Calculated properties

| crystal | symmetry | system | method | remark | surface energy σ [J m-2] |
|---|---|---|---|---|---|
| Mn11As4Te5 | Cmme | (001)-oriented surface | r²SCAN+rVV10 | may be polar | 0.6 |